GGA-PBEsol predicts that Cd4SSeTe2 in R3m, No. 160 has a softest optical mode frequency at q = 0 (negative if unstable) of 23.45 cm⁻¹. SCAN+rVV10 gives Mg4Te3S in Cm, No. 8 a calculated E_gap of 2.4 eV. WC gives CuInTe2 in I-42d a softest optical mode frequency at q = 0 (negative if unstable) of 43.55 cm⁻¹. r²SCAN predicts that zinc-blende BeTe (applied [110]–[001] shear of +4.5%) has a static dielectric constant of 8. AM05 gives HfSi2 in P6_222, No. 180 a D(E) averaged from about 0.2 eV below to about 0.2 eV above E_F of 0.345 states/eV per atom. r²SCAN predicts that Ba2SSe in P4/mmm, No. 123 has a static dielectric constant of 13. r2SCAN0 predicts that NaKZnS2 in P3m1, No. 156 has a calculated min. direct gap of 2.219 eV. r²SCAN predicts that Au7Rh in Fm-3m, No. 225 has a density of 18.07 g/cm^3, a ⟨d_NN⟩ of 2.887 Å, a unit cell dimension a of 8.166 Å and a mean bond length between the Au site and its 12 nearest neighbours of 2.887 Å.